## trigonal Ac2NOCl [P3m1, #156], neutral N interstitial (N_i), 30-atom cell, from the pure elements
r²SCAN results
energy of formation: 1.7 eV

## orthorhombic TiClI2 [Ama2, #40], neutral vacancy on the Ti sublattice (V_Ti), 32-atom cell, from the pure elements
PET-OMat-S (machine-learned potential) results
remark: doubtful: it includes the strain energy of another functional's geometry
energy of formation: 2.1 eV

## NiAs-type AlP [P63/mmc], neutral Al-on-P antisite, 72-atom cell, P-rich
MACE-MPA-0 (machine-learned potential) results
energy of formation: 2.5 eV

## monoclinic K2AcBiSe4 [P2/m, #10], neutral Cu interstitial (Cu_i), 32-atom cell, from the pure elements
PBEsol results
energy of formation: 1.3 eV

## orthorhombic ordered In0.5Ga0.5As0.375Sb0.625 [Pmm2, #25], neutral vacancy on the Sb sublattice (V_Sb) (site 5 of 5), 32-atom cell, from the pure elements
r2SCAN+D3(BJ) results
remark: doubtful
energy of formation: 2.6 eV

## LaAg2O4 [C2/c], neutral Ag-on-La antisite, 28-atom cell, from the pure elements
SevenNet-l3i5 (machine-learned potential) results
energy of formation: 9.5 eV

## In6P3As2Sb [P1], neutral In vacancy (site 6 of 6), 36-atom cell, from the pure elements
SG4 results
remark: doubtful: it includes the strain energy of another functional's geometry
energy of formation: 2.5 eV

## hexagonal LaPt4Zn6 [P-6m2, #187], neutral vacancy on the Pt sublattice (V_Pt) (10-fold site), 33-atom cell, from the pure elements
HSE06 results
remark: doubtful: it includes the strain energy of another functional's geometry
energy of formation: 2.1 eV

## tetragonal Ba2Au2Al6Si3 [I4mm, #107], neutral vacancy on the Si sublattice (V_Si) (site 2 of 3), 26-atom cell, from the pure elements
r2SCAN+SOC results
remark: doubtful: it includes the strain energy of another functional's geometry
energy of formation: 0.8 eV

## Sn3S4Se2, neutral Se-on-Sn antisite defect (Se_Sn) (next to 5 S and 1 Se) in a sheet, 27-atom cell, from the pure elements
PBEsol results
energy of formation: 1.9 eV

## tetragonal Sr2Au4AgZn3 [P-4m2, #115], neutral vacancy on the Au sublattice (V_Au) (site 3 of 3), 30-atom cell, from the pure elements
r2SCAN+SOC results
remark: doubtful: it includes the strain energy of another functional's geometry
energy of formation: 1.1 eV

## ZrSHBr, neutral vacancy on the Br sublattice (V_Br) in a sheet, 48-atom cell, from the pure elements
r²SCAN results
energy of formation: 3.1 eV

## hexagonal CaMg6Cu6 [P6/mmm, #191], neutral vacancy on the Mg sublattice (V_Mg) (14-fold site), 39-atom cell, from the pure elements
HSE06 results
remark: doubtful: it includes the strain energy of another functional's geometry
energy of formation: 0.3 eV

## rhombohedral In7PAs4Sb2 [R3m, #160], neutral As-on-In antisite defect (As_In) (site 3 of 7), 42-atom cell, from the pure elements
PBEsol results
remark: doubtful: it relaxed to a cell whose proportions differ from the given one's by over 8%
energy of formation: 1.1 eV

## cubic Mg3AgIn [Pm-3m, #221], neutral Ag-on-In antisite defect (Ag_In), 30-atom cell, from the pure elements
PBEsol results
remark: doubtful
energy of formation: -0.3 eV

## tetragonal ScIr2In [P4/mmm, #123], neutral vacancy on the Sc sublattice (V_Sc), 32-atom cell, from the pure elements
r2SCAN+SOC results
energy of formation: 5.0 eV